DFT results

compound & space group & case & theory & remark & A_iso(¹⁷⁷Hf) [MHz] & axial part (A∥ − A_iso)/2 of the ¹⁷⁷Hf hyperfine tensor [MHz] \\
\hline
HfZrO4 & Pc, No. 7 & Ti–Y defect pair (Ti(Hf)–Y(Zr)), polar orthorhombic phase, Hf and Zr in alternate (001) planes, charge 0, spin 1/2, about C1 symmetry, nucleus: Hf with 7 O at 2.09 to 2.25 Å, 2.11 Å from the atom with the most spin & PBEsol on HSE06 geometries & hardly checked against measurements for such a metal; a lower, rearranged state exists; the isotropic part lacks core polarization & -12.4 & -0.22 \\